{"formula": "Nb3O8Tl", "sg": "Cmm2, No. 35", "xc": "r²SCAN", "remark": "with most of the surface rearranged", "flatness of the equilibrium shape": 1.01, "share of the equilibrium shape on its main form of face [%]": 44, "mean surface energy of the equilibrium shape [J/m²]": 0.77, "formation energy of a 5 nm particle [eV per atom]": -2.554, "sphericity of the equilibrium shape": 0.89}
{"formula": "Cs3Mo12O36(AsO4)", "sg": "I23", "xc": "r2SCAN+U", "flatness of the equilibrium shape": 1, "elongation of the equilibrium shape": 1}
{"formula": "BaS4Se3", "sg": "P3, No. 143", "xc": "r2SCAN+rVV10", "flatness of the equilibrium shape": 1}
{"formula": "N40Si8Ta27WZn", "sg": "R3m, No. 160", "xc": "r²SCAN", "remark": "with most of the surface rearranged", "flatness of the equilibrium shape": 16.55, "share of the equilibrium shape on its main form of face [%]": 90, "sphericity of the equilibrium shape": 0.33}
{"formula": "AsO6TeTl", "sg": "Imma, No. 74", "xc": "r²SCAN", "remark": "with most of the surface rearranged", "flatness of the equilibrium shape": 1.13, "share of the equilibrium shape on its main form of face [%]": 24, "mean surface energy of the equilibrium shape [J/m²]": 0.78, "formation energy of a 5 nm particle [eV per atom]": -1.038, "sphericity of the equilibrium shape": 0.94}
{"formula": "AlLa4O20Ta4TiTl", "sg": "P21, No. 4", "xc": "r²SCAN", "flatness of the equilibrium shape": 1.3}
{"formula": "BaHf6Ta2Sb4S24", "sg": "P-1", "xc": "r²SCAN", "flatness of the equilibrium shape": 2.48, "share of the equilibrium shape on its main form of face [%]": 58, "mean surface energy of the equilibrium shape [J/m²]": 0.16}
{"formula": "Hg3Te2Cl2", "sg": "I213", "xc": "r2SCAN+rVV10", "remark": "with most of the surface rearranged", "flatness of the equilibrium shape": 1, "elongation of the equilibrium shape": 1}